Computed values

CrMo$_{3}$C$_{2}$N$_{2}$(11$\bar{2}$0) surface (space group #156), d$_{slab}$ = 7.0 Å
functional: DFT-PBEsol
magnetic moment: 0.09 μB/atom

VFe2Pt3 (space group P4/mmm)
functional: optPBE-vdW
magnetic moment: 1.00 μB/atom

iron rhodium germanide FeRh$_{2}$Ge (space group #139)
functional: WC
magnetic moment: 0.95 μB/atom
observed: FeRh2Ge (phase not stated): saturation moment per atom = 0.547 μB (77 K, in 3 kOe)

MoCo$_{2}$ intermetallic, (001)-oriented film, film thickness ca. 8 Å, {0001} surface in the underlying hexagonal setting
functional: vdW-DF2
magnetic moment: 0.19 μB/atom

VSe$_{2}$ (vanadium diselenide) (space group #187), nanosheet, 1L
functional: r2SCAN+D3(BJ)
magnetic moment: 0.33 μB/atom

iron scandium germanide FeSc$_{2}$Ge$_{2}$ (space group #71)
functional: DFT-HSE06
magnetic moment: 0.46 μB/atom

Ca$_{2}$Cu$_{3}$ intermetallic, (10$\bar{1}$0)-oriented film, roughly 11 Å in thickness, outermost Ca sites occupied by Eu
functional: DFT-HSE06
magnetic moment: 0.99 μB/atom

TaFe2Pt (space group I-4m2), (100) surface, 5.6 Å film
functional: optB88-vdW
magnetic moment: 1.06 μB/atom